An O atom (bonded to H and C, and to La of the surface; accepting 2 H bonds from O, donating an H bond to O) of intact adsorbed iPrOH on hydroxylated hexagonal La2O3(0001) surface at a coverage of 10.0 OH nm⁻² (adsorption density 0.83 nm⁻²) was studied in r2SCAN on r2SCAN+rVV10 geometries (remark: one of several forms of this termination; the surface is metastable, as it has a lower form), where its Bader charge of O (ground state) equals -1.28 e. A surface O atom (bonded to H and 2 Hf; accepting an H bond from O, donating an H bond to O; 0.4 Å below the adsorbate-free surface's top heavy atom) beside reacted hexafluoroacetylacetone (enol) (split into C5HF6O2 (on Hf) and H (on O)) on HfO2(001) (monoclinic, aminated, 3.8 bridging NH2 + 3.8 bridging OH per nm²) (adsorption density 0.95 nm⁻²) was studied in r2SCAN on r2SCAN+rVV10 geometries (remark: the surface is metastable, as it has a lower form; other products may be lower), where its Bader charge of O (ground state) equals -1.36 e and its Bader charge of O (with the core hole, counting its charge) equals -0.85 e. An O atom (bonded to 4 Zr at 2.07 to 2.43 Å; 3.7 Å into the amorphous ZrO2 from the electrode's outer plane) in a stack of amorphous ZrO2 sandwiched between two Pt(111) electrodes was studied in DFT-r2SCAN (remark: one small model of the interface), where its Bader charge of O (ground state) equals -1.37 e and its gain of electrons on the atom with a core hole (in the bands within about 1 eV of the Fermi level) equals 0.00. Within DFT-r2SCAN, substitutional Ti on the In site neighboring substitutional Si on the In site in bixbyite In2O3 (defect charge +2, In site with CN = 6, host d(In–O) = 2.13–2.23 Å) is found to have a Bader charge of O (one atom 1.1 Å from the defect's centre) of -1.49 e, a Bader charge of O (one atom 1.6 Å from the defect's centre) of -1.20 e, a Bader charge of O (one atom 2.3 Å from the defect's centre) of -1.49 e, a Bader charge of O (one atom 2.5 Å from the defect's centre) of -1.49 e, a Bader charge of O (one atom 2.7 Å from the defect's centre) of -1.26 e and a Bader charge of O (one atom 2.8 Å from the defect's centre) of -1.27 e. Substitutional La on the Zr site neighboring substitutional Ga on the Zr site in monoclinic ZrO2 (P21/c) (defect charge of -2) was studied in DFT-r2SCAN, where its Bader charge of O (one atom 1.0 Å from the defect's centre) equals -1.31 e, its Bader charge of O (one atom 2.1 Å from the defect's centre) equals -1.31 e, its Bader charge of O (one atom 2.3 Å from the defect's centre) equals -1.30 e, its Bader charge of O (one atom 2.7 Å from the defect's centre) equals -1.35 e, its Bader charge of Zr (one atom 2.9 Å from the defect's centre) equals 2.64 e and its Bader charge of Zr (one atom 3.0 Å from the defect's centre) equals 2.65 e. A Zr monovacancy neighboring substitutional Ta on the Hf site in ordered Hf0.5Zr0.5O2 (Pc) (ferroelectric orthorhombic phase with alternating (001) planes of Hf and Zr, q = -3) was studied in DFT-r2SCAN, where its Bader charge of O (one atom 1.2 Å from the defect's centre) equals -1.15 e, its Bader charge of O (one atom 2.0 Å from the defect's centre) equals -1.29 e, its Bader charge of O (one atom 2.3 Å from the defect's centre) equals -1.21 e, its Bader charge of O (one atom 2.7 Å from the defect's centre, the lower in value of 2 sorts there) equals -1.34 e, its Bader charge of O (one atom 2.7 Å from the defect's centre, the higher in value of 2 sorts there) equals -1.26 e and its Bader charge of O (one atom 2.9 Å from the defect's centre) equals -1.33 e. Within r2SCAN on r2SCAN+rVV10 geometries, an O atom (in HO2; bonded to H and O, and to Ga of the surface; donating an H bond to N) of reacted H2O2 (split into HO2 (on Ga) and H (on N)) on bare GaN(10-10) surface (adsorption density 1.01 nm⁻²) (remark: other products may be lower) is found to have a Bader charge of O (ground state) of -0.75 e. Within DFT-r2SCAN, substitutional Si on the Y site neighboring substitutional Ge on the Y site in C-type Y2O3 (charge 0, on the Y site with 6 O at 2.25 to 2.33 Å and the Y site with 6 O at 2.28 Å, atom: O with 1 Si at 1.65 Å and 2 Y at 2.46 to 2.54 Å, 1.6 Å from the defect) is found to have a Bader charge of O (ground state) of -1.59 e and a change in the Bader charge of O (from the perfect crystal) of -0.12 e. An O atom (bonded to Mo, and to C of the surface) of intact adsorbed MoO2Cl2 on bare diamond(100), with symmetric dimers (2×1) (adsorption density 0.99 nm⁻²) was studied in r2SCAN on r2SCAN+rVV10 geometries (remark: partly dissociated, with a bond stretched by over 18%), where its Bader charge of O (ground state) equals -1.07 e, its Bader charge of O (with the core hole, counting its charge) equals -0.67 e and its adsorbate's gain of Bader electrons with the core hole (which overstates the charge transfer) equals 0.40. Within r2SCAN on r2SCAN+rVV10 geometries, an O atom (in C13H17HfO; bonded to C and Hf) of reacted Hf(MeCp)2Me(OMe) (split into C13H17HfO (on O) and CH3 (on Cu)) on bare Cu2O(111) surface (adsorption density 0.81 nm⁻²) (remark: another termination may be more stable; the surface is metastable, as it has a lower form; includes a rearrangement of the slab; other products may be lower; less sure, as electrons probably drifted into a level that the hole pulls down) is found to have a Bader charge of O (with the core hole, counting its charge) of -0.73 e and an adsorbate's gain of Bader electrons with the core hole (which overstates the charge transfer) of 0.18. Within DFT-r2SCAN, one oxygen atom introduced into the amorphous W39Si23N38 structure (in one cell, at the highest saddle of the easiest endless path, with nearby atoms Si 1.78, Si 1.89, W 2.44 Å away) (remark: a learned potential made the glass) is found to have a Bader charge of O of -1.52 e, a rough partial volume of O of -4.3 Å³ and a largest displacement of a host atom (one of N) of 0.74 Å. F on O's site next to Hf on Al's site in alpha-Al2O3 (R-3c) (charge 0, atom: O with 2 Al at 1.77 to 1.79 Å and 1 Hf at 2.05 Å, 2.0 Å from the defect) was studied in DFT-r2SCAN, where its Bader charge of O (ground state) equals -1.56 e and its change in the Bader charge of O (from the perfect crystal) equals 0.11 e. Substitutional Li on the Mg site neighboring substitutional Al on the Mg site in MgO (defect charge of 0) was studied in DFT-r2SCAN, where its Bader charge of O (mean over 2 atoms 1.4 Å from the defect's centre) equals -1.67 e, its Bader charge of O (mean over 2 atoms 2.5 Å from the defect's centre) equals -1.68 e, its Bader charge of O (mean over 2 atoms 2.6 Å from the defect's centre) equals -1.66 e, its Bader charge of O (one atom 3.2 Å from the defect's centre) equals -1.68 e, its Bader charge of O (mean over 3 atoms 3.3 Å from the defect's centre) equals -1.67 e and its Bader charge of Mg (mean over 3 atoms 3.9 Å from the defect's centre) equals 1.67 e. Within r2SCAN on r2SCAN+rVV10 geometries, a surface O atom (bonded to Si, and to B of the adsorbate; 0.5 Å below the adsorbate-free surface's top heavy atom; one of 2 alike) beside the adsorbed product of the step O-H* + O-B(OH)2* → (O)2B(OH)* + H2O (earlier: BCl3 binds at O-H and loses Cl as HCl, then H2O replaces the grafted group's Cl with OH, releasing HCl (twice)) on amorphous SiO2 with 4.1 OH per nm² (coverage 0.69 per nm²) (remark: one small patch, and a learned potential made the glass; the surface is metastable, as it has a lower form; the product may have lower forms) is found to have a Bader charge of O (ground state) of -1.60 e, a Bader charge of O (with the core hole, counting its charge) of -0.88 e and a range of the initial-state O 1s shifts over the like atoms (highest less lowest) of 0.26 eV.